DFT results

rock-salt tantalum monocarbide, Zr_Ta center, site fraction 1/27 by HSE06 (remark: doubtful: the cell isn't fully relaxed) => energy of substitution -0.7 eV